Q: What does HSE give for the AlNiPtCo(11-20) surface (R3m, rhombohedral) (8.1 Å thick film) (remark: doubtful: it includes the strain energy of another functional's geometry)?
A: The specific surface energy is 1.39 J/m^2.

Q: What does GGA-PBEsol give for the Sn2Te5(010) surface (C2/m, monoclinic) (10.7 Å thick film)?
A: The specific surface energy is 0.36 J/m^2.

Task: estimate the HSE result for the Cr8V(100) surface (I4/mmm, tetragonal) (8.5 Å thick film) (remark: doubtful: it includes the strain energy of another functional's geometry).
Answer: specific surface energy 4.14 J/m^2

Q: What does HSE give for the ordered In0.2Al0.8P0.8As0.2(010) surface (Imm2, orthorhombic) (7.9 Å thick film)?
A: The specific surface energy is 0.86 J/m^2.